Simulation summary

| compound | symmetry | system | method | result |
|---|---|---|---|---|
| ordered Cd$_{0.5}$Zn$_{0.5}$S$_{0.75}$Se$_{0.25}$ | Cmm2, #35 | +3.6% uniaxial strain along [010] | r2SCAN | largest Zn–ligand distance in the first coordination shell 2.483 angstrom; ⟨ε$_{⊥}$⟩ -1.190 % |
| ordered Zn$_{0.75}$Cd$_{0.25}$S$_{0.25}$Se$_{0.5}$Te$_{0.25}$ | P1, #1 | +0.8% uniaxial strain along [001] | r2SCAN | largest Zn–ligand distance in the first coordination shell 2.619 angstrom; ⟨ε$_{⊥}$⟩ -0.240 % |
| Hf$_{3}$Rh$_{6}$Zn$_{2}$Ga intermetallic | Immm, #71 | - | r2SCAN | largest Zn–ligand distance in the first coordination shell 2.707 angstrom |
| CdMgZnSSe$_{2}$ | Cc, #9 | +0.75% uniaxial strain along [010] | r2SCAN | largest Zn–ligand distance in the first coordination shell 2.472 angstrom; ⟨ε$_{⊥}$⟩ -0.255 % |